Simulation summary

rocksalt lead selenide(110) slab, 17.5 Å film by HSE06@PBE -> electron affinity 3.8 eV [experimental value: PbSe (Fm-3m): electron affinity = 4.2 eV]
orthorhombic ordered Mg₀.₅Zn₀.₅O (Cmmm, No. 65), neutral Zn monovacancy, 32-atom cell by r2SCAN -> net spin moment of the cell 2 μB, largest spin moment on one atom 0.358 μB
monoclinic lanthanum yttrium oxide(010) slab (P2₁/m, No. 11), 5.7 Å film by PBE -> mean distance to the nearest neighbour 2.202 Å, distance between the film's outermost nuclei 4.208 Å, shortest distance between two atoms 2.142 Å
monoclinic Ge1 S2 Se4 Sn2 (Cm, No. 8) by PBE+D3(BJ) -> formation energy -0.3 eV/atom
monoclinic titanium aluminide (C2/m, No. 12) by LDA -> density of states within about 0.2 eV of the Fermi level 0.654 states/eV per atom, mean Fermi velocity 3.328 10⁵ m/s
tetragonal barium titanate (P4mm, No. 99) by PBEsol0 -> calculated band gap 4.0 eV [experimental value: band gap = 3.3 eV (tetragonal)]
cubic Co2 Cr1 Si1(110) slab (Fm-3m, No. 225), 5.9 Å film by PBEsol -> density of states within about 0.2 eV of the Fermi level 1.161 states/eV per atom, spin polarisation near the Fermi level 51.14 %, largest spin moment on one atom 2.494 μB
monoclinic Bi1 Sb5 Se3 Te6 (Cm, No. 8), sheet, 2 layers by LDA -> hole mass (harmonic mean over directions) 0.268 m_e
monoclinic Pt3 Se2 Te4 (Cm, No. 8), Bi on the Te site (site 1 of 4), 12.5% Bi by PBEsol -> density of states within about 0.4 eV of the Fermi level 0.332 states/eV per atom
AgReO4 (I41/a), (001) surface, 5.8 Å film by PW91 -> electron affinity 5.0 eV
orthorhombic silver nitrite (Imm2, No. 44), sheet, 3 layers by rev-vdW-DF2 -> cleavage energy 0.4 J/m2
β-iron monoboride(001) slab, 8.0 Å film by PBE -> mean distance to the nearest neighbour 1.918 Å, distance between the film's outermost nuclei 7.013 Å, shortest distance between two atoms 1.664 Å
rhombohedral Ge1 Hg2 Li4 Mg1(11-20) slab (R3m, No. 160), 11.4 Å film by PBEsol -> surface energy 0.7 J/m2
hexagonal ordered Ta₀.₅Nb₀.₅N(11-20) slab (P-6m2, No. 187), 4.4 Å film by PBE -> mean distance to the nearest neighbour 2.109 Å, distance between the film's outermost nuclei 2.796 Å, shortest distance between two atoms 2.050 Å
TlGaPAs (R3m), (11-20) surface, 6.2 Å film by PBE+D3(BJ) (remark: doubtful: it includes the strain energy of another functional's geometry) -> surface energy 0.7 J/m2
Mg3La3TlGa2 (P3), neutral La-on-Mg antisite, 27-atom cell by PBEsol0 -> largest spin moment on one atom 0.167 μB